Simulation summary

Within vdW-DF2, niobium(IV) carbide (P6$_3$/mmc, #194) is found to have a density of states within about 0.2 eV of the Fermi level of 0.491 states/eV per atom and a mean Fermi velocity of 5.512 10⁵ m/s.
ordered Hf$_{0.5}$Zr$_{0.5}$N (P4/mmm, #123) was studied in PBEsol, where its density of states within about 0.2 eV of the Fermi level equals 0.318 states/eV per atom and its mean Fermi velocity equals 9.892 10⁵ m/s.